Simulation summary

- Ni3Cu3Sn2 (Amm2, no. 38), -4.5% (001) biaxial strain, out-of-plane dimension fixed: PET-OMat-S (machine-learned potential) energy relative to the unstrained cell 60.32 meV/atom, mean in-plane stress, positive in tension -17.91 GPa
- CoNi3Si8 (Pm-3m), +1% biaxial strain in the (001) plane, other dimensions held: PBE energy relative to the unstrained cell 2.713 meV/atom, mean in-plane stress, positive in tension 3.284 GPa
- Ta2GaC MAX phase (P6_3/mmc, no. 194), +0.5% axial strain in the [0001] direction: PET-MAD-S 1.6 (machine-learned potential) energy relative to the unstrained cell 0.246 meV/atom, uniaxial stress, positive in tension 1.097 GPa
- tetradymite-type Sb2SeTe2, shear strain of +0.75% between the [11-20] and [0001] directions: SevenNet-l3i5+D3(BJ) (machine-learned potential) energy relative to the unstrained cell 0.120 meV/atom, shear stress 0.172 GPa
- Ti2Te3 (P-31c), +1.6% uniaxial strain along [0001]: PET-OMat-S (machine-learned potential) energy relative to the unstrained cell 0.898 meV/atom, uniaxial stress, positive in tension 0.726 GPa
- CdZnW2O8 (P2, no. 3), +2.4% axial strain in the [100] direction: PET-MAD-S 1.6 (machine-learned potential) energy relative to the unstrained cell 2.787 meV/atom, uniaxial stress, positive in tension 3.252 GPa
- YInSc2Al2N6 (C2, no. 5), +1.6% axial strain in the [010] direction: PBE energy relative to the unstrained cell 2.480 meV/atom, uniaxial stress, positive in tension 4.601 GPa
- boron nitride (P-6m2, no. 187), (0001)-plane biaxial strain: -1.6%: r2SCAN+rVV10 energy relative to the unstrained cell 17.02 meV/atom, mean in-plane stress, positive in tension -19.77 GPa
- TiTaCo6 (P4/mmm), -1.5% uniaxial strain along [100]: EAM (force field) energy relative to the unstrained cell 0.902 meV/atom, uniaxial stress, positive in tension -1.512 GPa
- Co3Cu (P-3m1, no. 164), (11-20)-plane biaxial strain: -0.75%: PET-OMat-S (machine-learned potential) energy relative to the unstrained cell 1.186 meV/atom, mean in-plane stress, positive in tension -2.284 GPa
- 15R-zinc sulfide (R3m, no. 160), shear strain of +2.25% between the [11-20] and [1-100] directions: Stillinger-Weber (force field) energy relative to the unstrained cell 0.703 meV/atom, shear stress 0.533 GPa
- FePtPdNi (R3m, no. 160), +2% (10-10) biaxial strain, out-of-plane dimension fixed: PET-OMat-S (machine-learned potential) energy relative to the unstrained cell 13.36 meV/atom, mean in-plane stress, positive in tension 7.444 GPa
- Sr2HfTiO6 (Amm2, no. 38), (010)-plane biaxial strain: -1.6%: SevenNet-0 (machine-learned potential) energy relative to the unstrained cell 6.109 meV/atom, mean in-plane stress, positive in tension -4.677 GPa
- HfSn3Se6S2, sheet, -0.75% biaxial strain in its plane: r2SCAN energy relative to the unstrained cell 1.364 meV/atom, mean in-plane stress, positive in tension -0.668 N/m
- ScGeSbTe4 (Cmme, no. 67), (001)-plane biaxial strain: +0.8%: PBE energy relative to the unstrained cell 0.715 meV/atom, mean in-plane stress, positive in tension 0.506 GPa
- Ni6MoSi6 (P6/mmm, no. 191), (0001)-plane biaxial strain: +2.4%: PBE energy relative to the unstrained cell 14.60 meV/atom, mean in-plane stress, positive in tension 7.872 GPa